Calculated properties

Ti3N2O3 (space group Cm, monoclinic), +1% biaxial strain in the (010) plane
functional: DFT (r2SCAN)
volume: 11.6 Å³ per atom

B2NP (space group Cm, monoclinic)
functional: DFT-PBE
calculated band gap: 0.17 eV

Sn3GeO8 (space group C2/m, monoclinic), +1% biaxial strain in the (001) plane
functional: DFT-PBEsol
mean electron effective mass: 0.17 electron masses

LaPtInSi2 (space group Pmm2, orthorhombic)
functional: DFT-PBE
lattice constant a: 4.375 Å
lattice constant b: 4.532 Å
lattice constant c: 10.39 Å
density: 8.139 g/cm³
mean distance to the nearest neighbour: 2.662 Å
shortest distance from Si to its first shell of neighbours: 2.430 Å

MgCdZnO3 (space group P3m1, trigonal), -1.5% uniaxial strain along [1-100]
functional: DFT-PBE
lattice constant a: 3.107 Å
lattice constant c: 7.818 Å
density: 6.285 g/cm³
mean distance to the nearest neighbour: 2.167 Å
shortest distance from Mg to its first shell of neighbours: 2.124 Å
longest distance from Mg to its first shell of neighbours: 2.166 Å

PtHg2 (space group P4/mmm), -1.5% uniaxial strain along [110]
functional: DFT (r2SCAN)
density of states within about 0.2 eV of the Fermi level: 0.323 states/eV per atom
energy relative to the unstrained cell: 0.398 meV/atom
uniaxial stress, positive in tension: -0.449 GPa

PbBi2Te4, two-dimensional structure
functional: HSEsol
calculated smallest direct gap: 1.568 eV

Al3V3N8 (space group Pm, monoclinic), +1.5% biaxial strain in the (100) plane
functional: DFT-PBEsol
hole mass (harmonic mean over directions): 2.127 m_e
energy relative to the unstrained cell: 4.363 meV/atom
mean in-plane stress, positive in tension: 3.879 GPa